compound  symmetry  case  method  remark  result
scandium molybdenum boride (ScMoB₂)  Amm2  -  MACE-MPA-0 (machine-learned potential)  -  frequency of the lowest Γ-point optical mode (negative values denote imaginary frequencies) 201.1 1/cm
Ge₃HfN₈Si₂  C2/m  neutral Ge-on-Si antisite defect, supercell size: 28 atoms, reference: pure elements  r2SCAN  -  defect formation energy 2.35 eV
Ba₄Ge₃SiSr₄  P4̄3m  -  LDA  doubtful: it includes the strain energy of another functional's geometry  mixing energy relative to BaSrSi and BaSrGe in the F4̄3m structure 0.100 meV atom⁻¹
lithium uranium nitride (Li₂UN₂)  P3̄m1  P incorporated on the N sublattice, 1/18 substitution  PBEsol  -  lattice parameter a 3.473 angstrom; c-axis length 5.570 angstrom; ⟨d⟩ from the doped site to its 7 NNs 2.421 angstrom; per-atom volume change ΔV/V0 3.047 %
intermetallic Pd₂AuAg₂In₂  C2/m  -  r2SCAN  -  separation of the closest pair of atoms 2.736 angstrom
antimony monophosphide  P1̄  neutral O in an interstitial position, simulation box of 36 atoms  HSE06+D3(BJ)  -  mean density of states in a window of roughly ±0.4 eV centred on EF 0.094 states/eV per atom
intermetallic CuSn₂  -  (001) film, ≈12 Å thick, Sn → Al substitution at the outermost Sn sites  HSE06  -  work function Φ 4.08 eV
intermetallic Ta₆VFe  I4/mmm  (100) face, thickness t = 8.9 Å  PBEsol  -  specific surface energy 2.67 J/m2
cesium strontium cadmium chloride (Cs₂SrCdCl₆)  Fm3̄m  neutral Sr interstitial, supercell size: 30 atoms, reference: pure elements  mBEEF  doubtful: it includes the strain energy of another functional's geometry  defect formation energy 2.64 eV
Sc3IrGa2Al3  P-62m  (10-10) surface, 11.5 Å film  HSE06  doubtful: it includes the strain energy of another functional's geometry  specific surface energy 1.76 J/m2
CsClF2  R-3m  I substituting for Cl, 1 in 8  HSE06  -  computed largest gap near EF 4.732 eV; computed HOMO-LUMO gap 4.732 eV
intermetallic Au₃Ag₂In  P2/m  (001) face, thickness t = 12.8 Å  r2SCAN  doubtful: the k-mesh, or the interpolation on it, may be too coarse  work function Φ 4.43 eV
intermetallic VPt₂Pd  P4/mmm  neutral vanadium-on-Pd antisite defect, supercell size: 32 atoms, reference: pure elements  HSE06  doubtful: it includes the strain energy of another functional's geometry  defect formation energy -1.15 eV
scandium indium nitride (ScInN₂)  Pmc2₁  neutral N vacancy defect (site 2 of 2), simulation box of 32 atoms  r²SCAN+D3(BJ)-ATM  -  computed largest gap near EF 1.369 eV; computed HOMO-LUMO gap 0.175 eV
magnesium ruthenium oxide (Mg₃RuO₆)  R3̄  Mn incorporated on the Ru sublattice (site 2 of 2), 1/4 substitution  HSE06  -  spin polarization near the Fermi level 97.34 %; net spin magnetic moment per cell 7 μB; largest local magnetic moment (spin contribution) 2.806 μB
AgGeP₃Si  P1  -  HISS  doubtful  computed band-gap energy 0.64 eV